Simulation summary

Formula & System & Theory & Remark & Result \\
\hline
the N-terminated rock-salt TaN(111) / fcc Ir(111) junction & listed from the bottom up, matched at 3:4 surface cells, strained by up to 0.5%, each crystal's close-packed rows turned from the last one's by 30° & RPBE & the same calculation in r2SCAN missed its lab check; an idealized interface & work of adhesion between TaN (bottom) and Ir (top) 0.52 J/m2 \\
Ti-terminated rock-salt TiN(111) / CsCl-type RuAl(110) junction & bottom-to-top order, 10:6 surface-cell match, maximum strain 1.2%, 19° twist between close-packed rows of successive crystals & RPBE & the same calculation in r2SCAN missed its lab check; an idealized interface & work of adhesion (WoA) at the bottom TiN/top RuAl interface 4.08 J/m2 \\
fcc Cu(111) / Ta-terminated CuAl2-type Ta2Si(110) junction & bottom-to-top order, 4:1 surface-cell match, maximum strain 0.2%, 29° twist between close-packed rows of successive crystals & r²SCAN & this method missed its lab check; an idealized interface; a lower structure may exist & work of adhesion between lower copper and upper Ta2Si 2.75 J/m2 \\
fcc Cu(111)–B20 CoSi(001) contact & bottom-to-top order, 14:4 surface-cell match, maximum strain 0.5%, 8° twist between close-packed rows of successive crystals & r²SCAN & this method missed its lab check; an idealized interface & work of adhesion between lower copper and upper CoSi 2.66 J/m2 \\
Ir/TiN/Ir trilayer of fcc Ir(111) and N-terminated rock-salt TiN(111), 7 atomic planes thick & stack listed bottom to top, 16:13:16 surface unit cells, maximum strain 0.5%, twist between close-packed rows of successive crystals 14° then 14°, leads twinned & PBEsol & the same calculation in r2SCAN missed its lab check; an idealized interface; a lower structure may exist & adhesion work at the interface of the bottom Ir with TiN 2.23 J/m2; work of adhesion between the TiN and the upper Ir 2.19 J/m2 \\
C54 TiSi2(001) / one sheet of graphene / bcc Mo(110) junction & listed from the bottom up, matched at 7:28:21 surface cells, strained by up to 2.9%, each crystal's close-packed rows turned from the last one's by 7° then 4°, with a the shortest axis and c the longest, taking the sheet's zigzag rows & r²SCAN+rVV10 & the same calculation in r2SCAN missed its lab check; an idealized interface; it has moments that may be an artifact & work of adhesion (between the lower TiSi2 and the graphene) 0.67 J/m²; work of adhesion (between the graphene and the upper Mo) 1.12 J/m² \\
Cu(111) under a methylated silica monolayer that faces it with 4 hydroxyl groups per Si8O12 cell & a model of a low-k dielectric & r²SCAN+rVV10 & not checked against measurements; an idealized interface & W_ad 0.297 J/m2 \\
fcc Cu(111) / Al3W-terminated P6322 Al5W(10-10) junction & bottom-to-top order, 8:1 surface-cell match, maximum strain 1.9%, 8° twist between close-packed rows of successive crystals & r²SCAN & this method missed its lab check; an idealized interface & work of adhesion between lower copper and upper Al5W 2.87 J/m2 \\